Simulation summary

Compound	Case	Functional	Remark	C_Q (e²qQ/h) of ¹⁷O [MHz]	Asymmetry parameter of the nuclear quadrupole interaction
amorphous oxide with a metal composition of In:Ga:Zn = 3:1:2	O atom (bonded to 3 In and 1 Ga; to 2 In and 1 Ga without the defect; 3.66 Å from the defect) at two interstitial H from a split H2 (charge 0; as one H on metal and a hydroxyl; the metals nearest to either H are Zn at 1.6 Å, Zn at 1.9 Å, Ga at 2.3 Å, Zn at 2.5 Å and In at 2.7 Å)	DFT-r2SCAN	such values missed their lab check; a learned potential made the glass; includes a lasting rearrangement of the glass; the sign means little, as η is near 1	-2.58	0.96
amorphous In-Ga oxide (In:Ga = 3:1)	O atom (neighbours In at 2.05 Å (which has 4 O), In at 2.12 Å (6 O), In at 2.15 Å (6 O); 2.65 Å from the defect) at interstitial H (charge -1; as H on metal; nearest metals In at 2.0 Å, In at 2.1 Å, In at 2.1 Å, In at 2.4 Å and In at 4.0 Å)	DFT-r2SCAN	such values missed their lab check; a learned potential made the glass; usually not the lowest form at this charge	-1.48	0.58